First-principles data

Within PBEsol, Tl3Th in Pm-3m, no. 221 is found to have a logarithmic average phonon frequency ω_log with spin-orbit coupling of 7.8 meV, a defect-free London length λ_L with spin-orbit effects included of 44 nm, a clean-limit coherence length with SOC of 553 nm, a Fermi-surface variation of the superconducting energy gap Δ, spin-orbit interaction included of 23 % and a λ⟨ω²⟩ with SOC of 44 meV². A (0001) slab of gallium beta-alumina (Al11GaO17) was studied in r2SCAN, where its surface energy γ equals 0.86 J m-2. Within Boltzmann equation in r2SCAN+U, vanadium monoxide in Cmcm, no. 63 is found to have a wave-like tunneling fraction of the lattice thermal conductivity at 300 K from the Boltzmann transport equation with r2SCAN+U of 0.85 % and a mean relative phonon linewidth at 300 K (BTE, r2SCAN+U) of 0.63 %. Within HSE06, BaCaInSbO6 in P21 is found to have a mean atomic volume of 13.4 A^3/atom. Within r2SCANh, CuTaSe2 in P63mc is found to have a mean atomic volume of 18.6 A^3/atom. Within r2SCAN+rVV10, a MnMgS2(010) slab in Pmn2_1, no. 31 is found to have a surface energy γ of 1.14 J m-2. In2PtLi in Fm-3m, no. 225 was studied in r2SCAN+rVV10, where its theoretical density equals 10.38 g/cm3, its ΔE vs. competing phases equals 13 meV per atom, its cohesive energy (E_coh) equals 3.85 eV per atom and its DOS at E_F equals 0.22 per eV per atom. Within HSE06, IrSrO3 in Cmcm, no. 63 is found to have a magnetic moment of 0.00 μB per atom. Within r2SCAN, CsRb2GaOS2 in P21/c is found to have a G-modulus of 11 GPa and an elastic modulus of 27 GPa. Be15CrO16 in P-4m2 was studied in r2SCAN+U (remark: without LO-TO splitting), where its highest phonon wavenumber at q = 0 (without LO–TO splitting) equals 1097 1/cm. Within r2SCAN+U, VBiO3 in P2_1/c, no. 14 is found to have a theoretical density of 8.51 g/cm3. Within r2SCAN, MoTaCuO6 in P2_12_12, no. 18 (ISPIN = 1) is found to have a theoretical density of 6.76 g/cm3 and a cohesive energy (E_coh) of 5.99 eV per atom.